At the r2SCAN level, N8NbTi7(110) (space group Fm-3m) (top layer a half-occupied layer of Ti4N4, then Ti3NbN4) shows a work function Φ of 3.6 eV. According to r2SCAN+rVV10, C14H20CuN4O12Zn(-111) (space group P-1) (top layer H, then H, O, H2O2, H and C2H) has a surface energy per unit area of 0.2 J/m2. At the DD-RSH-CAM level, Sn on In's site in Ra2In2O5 (space group Ima2) (site 4a at 0 0 0.5) shows a charge-state transition level (+1/0) referenced to the VBM of 2.83 eV and a charge-state transition level (+1/0) under the CBM of 0.01 eV. At the r2SCAN level, the (11-20) surface of La3CuSiS7 (space group P63) (ending in half a plane of Cu2Si2S2 over 2 S) shows an energy of filled surface states above the top of the valence band of 0.16 eV and an isotropic surface stress f (tensile positive) of 0.7 N/m. At the HSE06 level, C10H12CdN4O4(01-1) (space group P-1) (top layer H, then N, H, H, CNH (out of CONH), C, H, 2 C (out of C3O), 2 H, C3O, CON (out of CONH), H and N, from the bulk band edges) shows an ionization potential of 5.8 eV. At the r2SCAN level, B3Mo3Ni(130) (space group Cmcm) (top layer 2 B, then Mo2B) shows an isotropic surface stress f (tensile positive) of 3.8 N/m. At the HSE06 level, pyrite-type OsS2(100) (top layer S, then Os, from the bulk band edges) shows an E_vac − E_CBM of 4.8 eV. At the r2SCAN+rVV10 with HSE06 band edges level, a selenium antisite on the cadmium site in Cd3SeTe2 (space group Cc) (site 4a at 0.0 0.24 0.52, in the growth that favours it most) (remark: further charges may be stable) shows a formation energy at the VBM for charge state +2 of 1.65 eV, a formation energy at the VBM for charge state +1 of 1.68 eV, a formation energy at the VBM for charge state 0 of 1.93 eV, a formation energy at the VBM for charge state -1 of 3.23 eV and a formation energy at the VBM for charge state -2 of 4.44 eV. According to r2SCAN+rVV10 with HSE06 band edges, a substitutional gallium impurity at the germanium site in cristobalite-like GeSe2 (space group I-42d) has a number of unpaired electrons (q = +1) of 0.00, a number of unpaired electrons (q = 0) of 1 and a number of unpaired electrons (q = -1) of 0.00. According to r2SCAN+U, the (10-1) surface of NaCaMn2(HPO4)2(PO4) (space group C2/c) (ending in O (out of MnPO2) over O, MnPO (out of MnPO2) and O) has a surface energy per unit area of 0.6 J/m2. At the r2SCAN level, a neutral phosphorus vacancy in chalcopyrite CdGeP2 (space group I-42d) (P-rich) shows a formation energy of 2.1 eV. At the r2SCAN level, a dilute Cu solute in Ir3Si4 (space group Pnma) (remark: it replaces Si; with a chemical potential of -0.45 eV for the replaced atom) shows a heat of solution with respect to the pure elemental solute of -0.14 eV.